DFT results

Task: estimate the HSE06 result for tetragonal Be2BaAs2 (I4/mmm, No. 139) (cell parameters taken from BaBe2P2).
Answer: theoretical energy band gap 0.51 eV

Q: What does PBEsol give for Sc3Al2N5 (R-3m)?
A: The formation enthalpy is -1.72 eV atom⁻¹.

Q: What does PBEsol give for Ti6PtSn2 (P-62m)?
A: The bulk modulus B is 132 GPa.

Task: estimate the PBEsol result for monoclinic ordered Sn0.125Si0.375Ge0.5 (Pm, No. 6).
Answer: lowest zone-centre optic mode frequency (negative when imaginary) 65.06 cm-1

Task: estimate the HSE06 result for tetragonal ZnRuLaB2 (I-4m2, No. 119).
Answer: bulk modulus B 121 GPa

Task: estimate the r²SCAN result for V3Co6ZnGa2 (Immm).
Answer: total magnetic moment per atom 0.42 Bohr magnetons per atom

Task: estimate the PET-OMAD-S+D3(BJ) (machine-learned potential) result for β-PtO2 (Pnnm) (-3% uniaxial strain along [001]).
Answer: lowest zone-centre optic mode frequency (negative when imaginary) 180.3 cm-1

Q: What does MACE-MPA-0 (machine-learned potential) give for rhombohedral AlIn2Ga2N5 (R-3m, No. 166)?
A: The bulk modulus B is 196 GPa.